Formula, Symmetry, Functional, Theoretical E_gap [eV]
Al10As2Sb5P3, "Pm, no. 6", PBE0, 2.02